DFT results

1. bare (100) face of TiN, reaction [CHO2]* + Mo(CO)6 → [CHO2]Mo(CO)5* + CO at a full inhibitor layer of HCOOH (bound by HCOOH → CHO2* + ½ H2; 5.6 per nm²), less one molecule per cell,, A = 1.78 nm², P = 10 Pa: transition-state theory on r2SCAN+rVV10 (remark: not checked against measurements; from a constrained structure, not a true saddle; its electronic state is in doubt; with estimated vibrations) log10 of the net rate per site in s⁻¹ at 150 °C, ignoring competing reactions -10.0, log10 of the net rate per site in s⁻¹ at 250 °C, ignoring competing reactions -8.5, log10 of the net rate per site in s⁻¹ at 350 °C, ignoring competing reactions -7.4
2. Cu(111) (clean surface), reaction [C5H7O2]* + HfCp(OMe)3 → OMe* + [C5H7O2]Hf(C5H5)(OMe)2* (HfCp(OMe)3 = (cyclopentadienyl)trimethoxohafnium) at a full inhibitor layer of acetylacetone (enol) (bound by Hacac → C5H7O2* + ½ H2; 2.7 per nm²), A = 1.48 nm², P = 10 Pa: transition-state theory on optB88-vdW//r2SCAN+rVV10 (remark: not checked against measurements; a higher saddle may lie on the way; a product has no bond to the surface, and might desorb; an unconfirmed saddle; the product can fall back, so it assumes a further step that takes 1 s; with estimated vibrations) log10 of the net rate per site in s⁻¹ at 150 °C, ignoring competing reactions -6.1, log10 of the net rate per site in s⁻¹ at 250 °C, ignoring competing reactions -6.7, log10 of the net rate per site in s⁻¹ at 350 °C, ignoring competing reactions -8.2
3. amorphous SiO2 with 4.1 OH per nm², reaction O-[C3H9Si]* + AlH3(NMe3) → O-AlH2(NMe3)* + [C3H9Si]H (AlH3(NMe3) = trihydrido(trimethylamine)aluminium) at a full inhibitor layer of (dimethylamino)trimethylsilane (bound by SiMe3(NMe2) + H* → SiC3H9* + C2H7N; 2.8 per nm²), 1.45 nm² cell, gas at 10 Pa: transition-state theory on optB88-vdW//r2SCAN+rVV10 (remark: not checked against measurements; one patch of a glass that a learned potential made; the slab has a lower form; with estimated vibrations) log10 of the net rate per site in s⁻¹ at 150 °C, ignoring competing reactions -7.7, log10 of the net rate per site in s⁻¹ at 250 °C, ignoring competing reactions -6.4, log10 of the net rate per site in s⁻¹ at 350 °C, ignoring competing reactions -5.5
4. W(110) (clean surface), reaction Mo(cht)(CO)3 → C10H7MoO3* + H* (by C-H scission; Mo(cht)(CO)3 = tricarbonyl(cycloheptatriene)molybdenum) at a full inhibitor layer of pyridine (bound by pyridine → C5H4N* + ½ H2; 4.7 per nm²), A = 1.48 nm², P = 10 Pa: transition-state theory on optB88-vdW//r2SCAN+rVV10 (remark: not checked against measurements; a product has no bond to the surface, and might desorb; the inhibitors move aside, over an unknown barrier; the reference layer relaxed to a lower form; with estimated vibrations) log10 of the net rate per site in s⁻¹ at 150 °C, ignoring competing reactions -28.6, log10 of the net rate per site in s⁻¹ at 250 °C, ignoring competing reactions -24.1, log10 of the net rate per site in s⁻¹ at 350 °C, ignoring competing reactions -20.9
5. Ru(0001) (clean surface), reaction Si(OH)(OtBu)3 → Si(OH)(OtBu)2* + OtBu* (Si(OH)(OtBu)3 = tris(tert-butoxy)(hydroxy)silane) at a full inhibitor layer of aniline (bound by aniline → C6H6N* + ½ H2; 1.9 per nm²), A = 1.57 nm², P = 10 Pa: transition-state theory on optB88-vdW//r2SCAN+rVV10 (remark: not checked against measurements; from a constrained structure, not a true saddle; the final products' energy is unknown; the inhibitors move aside, over an unknown barrier; with estimated vibrations) log10 of the net rate per site in s⁻¹ at 150 °C, ignoring competing reactions -31.7, log10 of the net rate per site in s⁻¹ at 250 °C, ignoring competing reactions -23.8, log10 of the net rate per site in s⁻¹ at 350 °C, ignoring competing reactions -20.3
6. hydroxylated m-HfO2(-111) (2.3 terminal OH/nm², 2.3 bridging OH/nm²), reaction O-H* + Ru(EtCp)2 → O-Ru(EtCp)* + EtCpH (Ru(EtCp)2 = bis(ethylcyclopentadienyl)ruthenium) at a full inhibitor layer of aniline (bound by aniline + OH* → C6H6N* + H2O; 4.6 per nm²), less one molecule per cell,, A = 1.31 nm², P = 10 Pa: transition-state theory on r2SCAN+rVV10 (remark: not checked against measurements; from a constrained structure, not a true saddle; the final products' energy is unknown; with estimated vibrations) log10 of the net rate per site in s⁻¹ at 150 °C, ignoring competing reactions -67.4, log10 of the net rate per site in s⁻¹ at 250 °C, ignoring competing reactions -54.8, log10 of the net rate per site in s⁻¹ at 350 °C, ignoring competing reactions -46.2